Calculated properties

Calculations on W4S9 (Amm2) (non-spin-polarized) with r2SCAN+rVV10 yield a cell volume per atom of 19.5 Å³ per atom.
Calculations on Pd5Si2F2 (P-1) with r2SCAN yield a crystallographic density Dx of 7.99 g/cm3, an energy relative to competing phases of 64 meV per atom, an energy of cohesion of 4.79 eV per atom and an electronic density of states at the Fermi level N(EF) of 0.27 per eV per atom.
With r2SCAN, we obtain for Y8MnFe4Sc2GaO24 (Cc) an E_form of -3.11 eV per atom.
Calculations on PaSc2C2 (P-3m1) with r2SCAN yield a magnetization M of 0.09 μB/atom.
With r2SCAN+rVV10, we obtain for Au2Ir2Te5 (C2/m) an E_form of -0.16 eV per atom.
With r2SCAN, we obtain for ZrMnAu2 (P4/mmm) an E_form of -0.46 eV per atom.
Calculations on the (010) surface of PbBiFeMoO6F (Cc) with r2SCAN+rVV10 (remark: perhaps lowered by a distortion) yield a surface energy per unit area of 0.55 J/m2.
Calculations on Ni2InAlO5 (P21) with r2SCAN+U yield an E_form of -2.00 eV per atom.
With r2SCAN, we obtain for NaAg2Fe5S9 (P21) a maximum local moment m_max of 3.39 Bohr magnetons and a saturation magnetic polarisation Js of 0.00 T.
Calculations on SrPtAl (P-6m2) with the RPA on formation and cohesion (on r2SCAN's orbitals) yield a formation energy in the random phase approximation of -0.81 eV per atom and a RPA cohesive energy of 4.25 eV per atom.
Calculations on Ti3Fe3N (Fd-3m) with r2SCAN yield a cell volume per atom of 12.3 Å³ per atom.
Calculations on BiTi2O6 (P21212) with r2SCAN+rVV10 yield a cell volume per atom of 11.5 Å³ per atom.
With r2SCAN, we obtain for SrMo2O6 (P21/m) (remark: the magnetic order is undecided) a magnetization M of 0.11 μB/atom.
With r2SCAN, we obtain for AlPO4 (I-43m) a magnetization M of 0.00 μB/atom.
Calculations on V4Sb5 (Pmma) with r2SCAN+rVV10 yield a magnetization M of 0.00 μB/atom.
With r2SCAN, we obtain for MnFe (Pmmn) a calculated bandgap energy of 0.00 eV.
Calculations on YAu3P2 (Cm) with r2SCAN+rVV10 yield an E_form of -0.58 eV per atom.
Calculations on kappa-Al2O3 (non-spin-polarized) with r2SCAN yield a crystallographic density Dx of 3.77 g/cm3 and an energy of cohesion of 6.42 eV per atom. When Al2O3 (phase not stated) is measured, the cohesive energy is 6.33 eV per atom (atomization enthalpy at 298 K, from measured heats, thermochemical cycle). When Al2O3 (κ, Pna21) is measured, the density is 3.72 g/cm³.
With r2SCAN, we obtain for the (121) face of Mn2C (Pbcn) a surface energy per unit area of 1.87 J/m2.
Calculations on Ca2CuSe3 (P63/mcm) with r2SCAN yield a crystallographic density Dx of 4.54 g/cm3, an energy relative to competing phases of 267 meV per atom, an energy of cohesion of 3.96 eV per atom and an electronic density of states at the Fermi level N(EF) of 0.34 per eV per atom.
Calculations on Rb2La6SnGeTe6 (Fm-3m) with r2SCAN+rVV10 yield a calculated bandgap energy of 0.00 eV.
Calculations on LiMgHfNbO6 (R3) with G0W0 with the Bethe-Salpeter equation (from r2SCAN) (remark: estimated for the indirect exciton, with the direct one at 4.93 eV) yield a calculated optical gap E_opt from G_0W_0 plus the Bethe-Salpeter equation of 4.82 eV.
Calculations on SnGe2Sb (P63/mmc) with r2SCAN+rVV10 yield a crystallographic density Dx of 6.78 g/cm3, an energy relative to competing phases of 242 meV per atom, an energy of cohesion of 3.36 eV per atom and an electronic density of states at the Fermi level N(EF) of 0.39 per eV per atom.
With r2SCAN, we obtain for Y2PtZrO6 (C2/m) a bulk modulus K of 180 GPa.